We ran HSE06 + spin-orbit coupling on Cd0.125Mg0.875S/ZnSe on GaAs(110) and found that its conduction band offset E_c(second layer) − E_c(first layer) is -0.354 eV, its valence band offset E_v(first layer) − E_v(second layer) is -1.384 eV, its computed band gap E_g of the first layer is 4.055 eV and its computed band gap E_g of the second layer is 2.318 eV.
When rhombohedral KTbS₂ (10-11) with a cubic La₂O₃ (110) overlayer is calculated with r²SCAN+rVV10 with HSE06 band edges (remark: 4f levels left out), the valence band offset E_v(film) − E_v(substrate) is -1.65 eV and the conduction band offset E_c(film) − E_c(substrate) is 0.12 eV.